DFT results

1. monoclinic PbZn5S3Se3 (space group No. 8): DFT (LDA) volume 22.1 Å³ per atom